Computed values

- KNaZn3O4 [Cm], ε_biax = +2.25% in the (001) plane, all other strains zero: PBEsol energy difference ΔE with respect to the unstrained lattice 6.989 meV/atom, mean in-plane stress (negative in compression) 3.799 GPa
- YPS (Y2Si2O7) [P2_1/m], sheared by +2.25% between the [001] and [010] axes: r2SCAN energy difference ΔE with respect to the unstrained lattice 1.677 meV/atom, shear stress τ 1.860 GPa
- Y3RuSn3Ge2 [P-62m], [1-100] axis strained uniaxially by +0.75%: PET-OMat-S (machine-learned potential) energy difference ΔE with respect to the unstrained lattice 0.157 meV/atom, tension-positive uniaxial stress 0.243 GPa
- ZnInGeAs3 [Cm], +1.5% equibiaxial strain in (001): MACE-MPA-0 (machine-learned potential) energy difference ΔE with respect to the unstrained lattice 2.529 meV/atom, mean in-plane stress (negative in compression) 1.050 GPa
- NpNi2Si2 [I4/mmm], +1.5% biaxial strain in the (110) plane: r2SCAN (remark: doubtful) energy difference ΔE with respect to the unstrained lattice -5.799 meV/atom, mean in-plane stress (negative in compression) 2.413 GPa
- Ti4CoNiAl5 [Pm], -1% equibiaxial strain in (010): EAM (force field) (remark: doubtful: it relaxed to a cell whose proportions differ from the given one's by over 8%) energy difference ΔE with respect to the unstrained lattice 1.260 meV/atom, mean in-plane stress (negative in compression) -1.224 GPa
- Cu4Zn2SiGeS8 [C2], [010] axis strained uniaxially by +1%: MACE-MPA-0 (machine-learned potential) energy difference ΔE with respect to the unstrained lattice 0.298 meV/atom, tension-positive uniaxial stress 0.513 GPa
- Ba2CuNi3P8 [P-4m2], under uniaxial strain of -3.6% in the [110] direction, other dimensions fixed: PET-MAD-S 1.6 (machine-learned potential) energy difference ΔE with respect to the unstrained lattice 12.39 meV/atom, tension-positive uniaxial stress -6.324 GPa
- Cd5HgS3Te3 [Cm], +1.6% biaxial strain in the (001) plane: Stillinger-Weber (force field) energy difference ΔE with respect to the unstrained lattice 3.727 meV/atom, mean in-plane stress (negative in compression) 1.276 GPa
- Cd2Sn2PSb3 [C2], +1.2% equibiaxial strain in (001): r2SCAN energy difference ΔE with respect to the unstrained lattice 2.018 meV/atom, mean in-plane stress (negative in compression) 0.866 GPa
- Mg6GeO8 [Fm-3m], -1.6% equibiaxial strain in (001): MACE-MPA-0 (machine-learned potential) energy difference ΔE with respect to the unstrained lattice 4.350 meV/atom, mean in-plane stress (negative in compression) -4.428 GPa
- Ag2Zn5Al [Pbam], +3% equibiaxial strain in (010): PBEsol (remark: doubtful) energy difference ΔE with respect to the unstrained lattice 9.193 meV/atom
- Mg3MnO4 [Pmmm], ε_biax = +1.6% in the (010) plane, all other strains zero: rigid-ion Morse (force field) energy difference ΔE with respect to the unstrained lattice 5.500 meV/atom, mean in-plane stress (negative in compression) 5.318 GPa
- gallium sesquioxide (Ga2O3) [Pnma], [100] axis strained uniaxially by +1.5%: PET-OMat-S+D3(BJ) (machine-learned potential) energy difference ΔE with respect to the unstrained lattice 2.051 meV/atom, tension-positive uniaxial stress 3.716 GPa
- PtHgF6 [R-3], [0001] axis strained uniaxially by -0.8%: PBEsol energy difference ΔE with respect to the unstrained lattice 0.094 meV/atom, tension-positive uniaxial stress -0.194 GPa
- AgCu [P4/mmm], [100] axis strained uniaxially by -2%: BEEF-vdW energy difference ΔE with respect to the unstrained lattice 1.272 meV/atom, tension-positive uniaxial stress -1.433 GPa
- KC2N2I [C2/m], under uniaxial strain of +2% in the [010] direction, other dimensions fixed: mBEEF energy difference ΔE with respect to the unstrained lattice 0.006 meV/atom, tension-positive uniaxial stress 0.304 GPa
- In4BAs3Sb2 [R3m], +1.5% biaxial strain in the (11-20) plane: PET-OMat-S (machine-learned potential) energy difference ΔE with respect to the unstrained lattice 3.783 meV/atom, mean in-plane stress (negative in compression) 1.384 GPa
- cristobalite-type germanium(IV) oxide [P4_12_12], [110] axis strained uniaxially by -2.4%: MACE-MPA-0 (machine-learned potential) energy difference ΔE with respect to the unstrained lattice 1.054 meV/atom, tension-positive uniaxial stress -0.878 GPa
- laitakarite (Bi4Se3), [11-20] axis strained uniaxially by +2.4%: r2SCAN+D3(BJ) energy difference ΔE with respect to the unstrained lattice 2.842 meV/atom, tension-positive uniaxial stress 1.226 GPa
- Cd4SeTeS2 [Amm2], ε_biax = +1.6% in the (100) plane, all other strains zero: LDA energy difference ΔE with respect to the unstrained lattice 5.350 meV/atom, mean in-plane stress (negative in compression) 1.880 GPa
- MgCd3Te4 [I-42m], +1.5% equibiaxial strain in (110): PET-OMat-S (machine-learned potential) energy difference ΔE with respect to the unstrained lattice 3.021 meV/atom, mean in-plane stress (negative in compression) 0.883 GPa
- B-Ta2O5 [C2/c], +2.25% uniaxial strain along [100]: PBEsol energy difference ΔE with respect to the unstrained lattice 4.359 meV/atom, tension-positive uniaxial stress 5.524 GPa
- SnSeTe, sheet, +2% biaxial strain in its plane: r2SCAN+rVV10 energy difference ΔE with respect to the unstrained lattice 5.579 meV/atom, mean in-plane 2D stress (positive = tensile) 2.111 N/m
- InAu2Sb [P4/mmm], [100] axis strained uniaxially by +0.5%: PET-MAD-S 1.6 (machine-learned potential) energy difference ΔE with respect to the unstrained lattice -0.048 meV/atom, tension-positive uniaxial stress -0.141 GPa
- SrCuInS3 [Cmcm], -0.5% uniaxial strain along [001]: PBEsol energy difference ΔE with respect to the unstrained lattice 0.133 meV/atom, tension-positive uniaxial stress -0.341 GPa
- antiperovskite Ba3SnO, ε_biax = +3% in the (001) plane, all other strains zero: PBEsol energy difference ΔE with respect to the unstrained lattice 16.10 meV/atom, mean in-plane stress (negative in compression) 2.551 GPa
- ramsdellite titanium(IV) oxide, +2% equibiaxial strain in (100): SevenNet-0 (machine-learned potential) energy difference ΔE with respect to the unstrained lattice 5.522 meV/atom, mean in-plane stress (negative in compression) 3.646 GPa
- Ti4W5 [P-3m1], -2% equibiaxial strain in (10-10): PET-OMAD-S (machine-learned potential) energy difference ΔE with respect to the unstrained lattice 7.890 meV/atom, mean in-plane stress (negative in compression) -4.159 GPa
- Ca3Ga4Si2 [C2/m], [100] axis strained uniaxially by +1%: PET-MAD-S 1.6 (machine-learned potential) energy difference ΔE with respect to the unstrained lattice 0.498 meV/atom, tension-positive uniaxial stress 0.719 GPa
- K2UO4 [I4/mmm], +1% biaxial strain in the (100) plane: r2SCAN energy difference ΔE with respect to the unstrained lattice 1.647 meV/atom, mean in-plane stress (negative in compression) 1.446 GPa
- In7GaP5Sb3 [R3m], +1.5% equibiaxial strain in (0001): PBEsol energy difference ΔE with respect to the unstrained lattice 4.384 meV/atom, mean in-plane stress (negative in compression) 1.647 GPa